Within MACE-MPA-0 (machine-learned potential), Na3BaCa2P2Sb (Amm2, orthorhombic) is found to have a volume of 26.8 Å³ per atom.
3R-NbS2 (R3m) (+2.25% shear strain between [11-20] and [1-100]) was studied in GFN1-xTB (tight binding), where its density of states within about 0.2 eV of the Fermi energy equals 1.400 states/eV per atom, its average electron speed at the Fermi level equals 1.165 10⁵ m/s, its ΔE vs. the undeformed cell equals 0.833 meV per atom and its shear stress σ_s equals 0.736 GPa.
SrCu2GeP (I4mm, tetragonal) (fixed SrPd2GeP cell) was studied in DFT (r2SCAN), where its calculated E_gap equals 0.00 eV.
TaC (tantalum carbide) (P-62m, hexagonal) (fixed TaN cell) was studied in hybrid DFT (HSE06), where its calculated E_gap equals 0.00 eV.
BeZn2SeTe2 (P3m1) was studied in hybrid DFT (HSE06), where its calculated E_gap equals 1.81 eV.
Within DFT (PBEsol), LaNiSn intermetallic (P63/mmc, hexagonal) (remark: without LO-TO splitting) is found to have a maximum zone-center phonon frequency (no LO-TO splitting) of 192 1/cm.
B2PAs (I-42d, tetragonal) ((100) plane strained biaxially by +1.6%) was studied in PBEsol on HSE06 bands+SOC, where its electron mobility (directional average, 300 K) equals 2047 cm² V⁻¹ s⁻¹, its electron mobility at 300 K averaged over directions in the strained plane equals 2846 cm² V⁻¹ s⁻¹, its electron drift mobility at 300 K, perpendicular to the strain plane equals 448.7 cm² V⁻¹ s⁻¹, its isotropically averaged hole mobility (T = 300 K) equals 4558 cm² V⁻¹ s⁻¹, its mean in-plane hole mobility at 300 K (plane of strain) equals 4944 cm² V⁻¹ s⁻¹ and its hole mobility perpendicular to the strained plane at 300 K equals 3784 cm² V⁻¹ s⁻¹.
Ag2CdSnTe4 (silver cadmium tin telluride) (I-42m, tetragonal) was studied in optB86b-vdW+SOC, where its calculated E_gap equals 0.00 eV.